DFT results

Formula	Symmetry	Case	Method	Result	experiment
Mn2ZnN	P2_1/m	-	r²SCAN	ΔE_f -0.39 eV per atom	-
MgHgTe2	R3m	interstitial Cu	the study of a defect (r²SCAN+rVV10, against HSE06's band edges)	defect formation energy (DFE) with E_F at the center of the band gap, under defect-favoring growth conditions 0.60 eV; ΔE_f of the interstitial (E_F at mid-gap, μ of the pure element) 0.60 eV	-
Ti4InN2	Cmcm	-	r²SCAN	net magnetization 0.00 μB per atom	-
Ca5Ni17Ge8	Amm2	-	r²SCAN	current spin polarization P (majority minus minority) 0.00 %; lowest plasma frequency ω_p along any direction 1.50 eV; largest principal value of the plasma frequency tensor 3.23 eV; ρλ 22.5 10⁻¹⁶ Ω m²; ρ × λ (best axis) 12.9 10⁻¹⁶ Ω m²; ρ_0λ along the worst transport axis 52.6 10⁻¹⁶ Ω m²	-
CuBe2GaS4	I-4	-	r²SCAN	net magnetization 0.00 μB per atom	-
NiSeO4 (nickel(II) selenate)	Cmcm	-	HSE	theoretical band-gap energy 4.36 eV	-
YZn3P3	Cmcm	ISPIN = 1	r²SCAN	V/N 19.3 Å³/atom	-
zinc blende magnesium monoxide	-	(110) surface	r²SCAN	surface energy σ 1.52 J m⁻²	MgO (Fm-3m): surface energy 1.2 J/m² (experimental)